Simulation summary

LDA predicts that Pb₂GeSi in P3m1, #156 has a formation energy of 0.3 eV atom⁻¹.
vdW-DF gives LiMg in P6̄m2, #187 a formation energy of 0.0 eV atom⁻¹.